First-principles data

LiMgPd₂In₂ (P3̄m1, trigonal); DFT-r2SCAN; 450 nm reflectance 50 %; 550 nm reflectance 51 %; 633 nm reflectance 63 %; 650 nm reflectance 67 %
Pb₂InUS₆ (R3, rhombohedral); r²SCAN+rVV10; shortest In–S bond length 2.58 Å; shortest U–S bond length 2.59 Å; shortest Pb–S bond length 2.95 Å
MnB (I4₁/amd, tetragonal); DFT-r2SCAN (remark: metallic, and in good metals electrons carry most of the heat); ratio of bulk to shear moduli (K/G) 1.25; longitudinal sound velocity 8.90 km s⁻¹; shear wave velocity 5.54 km s⁻¹; average sound velocity 6.10 km s⁻¹; Debye temperature θD 894 K; minimum lattice contribution to the thermal conductivity 2.7 W/m·K [measured: MnB (Pnma): Debye temperature = 356 K (calorimetric, low-temperature specific heat)]
CaPdSn (P6̄2m, hexagonal); DFT-r2SCAN; calculated bandgap energy 0.00 eV
Y₂ScAgN (P4/mmm, tetragonal); DFT-r2SCAN; unscreened plasma frequency 2.60 eV; Fermi velocity vF (rms) 3.36 ×10⁵ m/s; ρλ 28.0 ×10⁻¹⁶ Ω m²; minimum plasma energy ħω_p 2.08 eV; Drude plasma energy (maximum over directions) 3.40 eV; product of resistivity and electron mean free path along the most favourable axis 18.3 ×10⁻¹⁶ Ω m²
AgPS₂ (C2/c, monoclinic); DFT-r2SCAN; r²SCAN energy gap without spin-orbit interaction 1.72 eV
ScIrZn₄ (F4̄3m, cubic); DFT-r2SCAN; calculated Eg^dir (with SOC) 0.71 eV
Fe₃Sn₂S₂ (R3̄m, rhombohedral); DFT-r2SCAN; 450 nm reflectance 40 %; 550 nm reflectance 51 %; 633 nm reflectance 53 %; 650 nm reflectance 53 %
CaGe2O5 (P-1); DFT-r2SCAN; conduction-band density-of-states effective mass 0.36 m_e; effective density of states in the conduction band at room temperature 5.4e+18 per cm³; ΔE to next CB 2.43 eV; hole mass 3.5 m_e; hole DOS mass mdh 6.1 m_e; effective DOS Nv (T = 300 K) 3.8e+20 per cm³
Sr5Fe4MoO15 (C2/m); DFT-HSE06; magnitude of the largest Fe magnetic moment within atomic spheres 3.92 μ_B
SrCu₅As₂ (Immm, orthorhombic); DFT-r2SCAN; average Bader volume of Sr 17.6 Å³; average Bader volume of Cu 14.1 Å³; average Bader volume of As 20.7 Å³
W₂N (P6₃/mmc, hexagonal); DFT-r2SCAN; ⟨q_Bader⟩(W) 0.75 e; ⟨q_Bader⟩(N) -1.50 e
Sr₂Ni₄InSb₃ (P4̄m2, tetragonal); DFT-r2SCAN; bandwidth of hyperbolic dispersion 0.00 eV; ⟨ε2^inter⟩ (800–2500 nm) 23
LaAg₂Al (P6₃/mmc, hexagonal); DFT-r2SCAN; 450 nm reflectance 52 %; 550 nm reflectance 56 %; 633 nm reflectance 54 %; 650 nm reflectance 54 %
TlSrPS₄ (Pnma, orthorhombic); DFT-HSE06; calculated bandgap energy 2.85 eV
CuAuGa₂Se₄ (I4̄2m, tetragonal); DFT-r2SCAN; copper 3d occupation number per atom 9.8; Cu 3d-band center vs. EF (occupied states) -2.03 eV; gold 5d occupation number per atom 9.7; Au 5d-band center vs. EF (occupied states) -3.61 eV; gallium 4s occupation number per atom 1.1; Ga 4s-band center vs. EF (occupied states) -7.91 eV
LiUVO₆ (P1̄, triclinic); DFT-r2SCAN; formation energy -2.87 eV per atom
BaHgO2 (R-3m); DFT-r2SCAN; bulk elastic modulus 52 GPa
B33 HfNi (Cmcm); DFT-r2SCAN; volume-normalised absorption cross-section of a small spherical particle in water over 400–700 nm 16 μm²/μm³; volume-normalised absorption cross-section of a small spherical particle in water over 700–1350 nm 5.0 μm²/μm³
CsMo₃Se₃ (P6₃/m, hexagonal); r²SCAN+rVV10; ⟨q_Bader⟩(Cs) 0.80 e; ⟨q_Bader⟩(Mo) 0.65 e; ⟨q_Bader⟩(Se) -0.91 e
C₁₈H₁₂MnN₂O₄ (P1̄, triclinic); r²SCAN+rVV10; nitrogen 2p occupation number per atom 3.2; occupied N 2p band center relative to the valence band maximum -5.25 eV; hydrogen 1s occupation number per atom 0.6; occupied H 1s band center relative to the valence band maximum -7.08 eV; manganese 3d occupation number per atom 5.2; occupied Mn 3d band center relative to the valence band maximum -1.88 eV
Ta₃VRu (C2/m, monoclinic), Mössbauer signal from 99Ru nuclei; DFT-r2SCAN; ruthenium isomer shift referenced to metallic ruthenium 0.01 mm/s; quadrupole coupling eQV_zz at the Ru site 0.33 mm/s; electric field gradient (EFG) Vzz at ruthenium nuclei 4.21 ×10²¹ V/m²; asymmetry parameter η of the Ru EFG tensor 0.50
Mn2ZnN (R3m); DFT-r2SCAN; net magnetization 0.00 μB per atom
Y₃Ag₅Al₆ (Immm, orthorhombic); DFT-r2SCAN; bare intraband plasma frequency ħω_p 3.76 eV; minimum Drude plasma frequency over polarization directions 2.67 eV; energy of the lowest plasmon mode 13.32 eV; plasmonic figure of merit −ε′/ε″ at 633 nm 0.31; opaque-surface solar absorptance α_sol 39 %; visible light transmittance of a 10 nm film 25 %